Simulation summary

BaMg<sub>2</sub>F<sub>6</sub> in Fm-3m was studied in HSE06 hybrid DFT, where its calculated minimum vertical gap between the valence and conduction bands equals 9.65 eV.

Within r²SCAN+U, Ni5HfO4(BO3)2 in Pnma (remark: the magnetic order is undecided) is found to have a largest atom-resolved magnetic moment of 1.69 μB.

Within r²SCAN+rVV10, TcOF<sub>2</sub> in Cc is found to have a ΔE<sub>f</sub> of -2.1 eV per atom.

Ca2CoSnO6 in P21/c was studied in DFT (PBE), where its ΔE<sub>f</sub> equals -1.9 eV per atom.

VCo<sub>4</sub>Be<sub>5</sub> in P4/mmm was studied in r2SCAN meta-GGA, where its magnetic moment per atom equals 0.1 μB per atom.

Within HSE06 hybrid DFT, KNa<sub>2</sub>BrF<sub>2</sub> in P4/mmm is found to have a calculated electronic band gap of 5.8 eV.

Cs2CoO3 in P21/m was studied in r²SCAN+U, where its magnetic moment per atom equals 0.0 μB per atom.

HfTa<sub>3</sub>Te<sub>6</sub> in Cm was studied in r²SCAN+rVV10 (remark: the magnetic order is undecided), where its magnetic moment per atom equals 0.0 μB per atom.

CuCd<sub>2</sub>O<sub>2</sub>Cl<sub>2</sub> in I4/mmm was studied in r²SCAN+rVV10, where its calculated electronic band gap equals 0.2 eV.

Pt<sub>9</sub>Cu<sub>3</sub>B<sub>5</sub> in P-62m was studied in r2SCAN meta-GGA, where its magnetic moment per atom equals 0.0 μB per atom.

HfTiIr6B in P4/nmm was studied in r2SCAN meta-GGA, where its atomic volume equals 14 Å³/atom.

CeRe<sub>4</sub>B<sub>4</sub> in P4<sub>2</sub>/n was studied in r2SCAN meta-GGA, where its atomic volume equals 13 Å³/atom.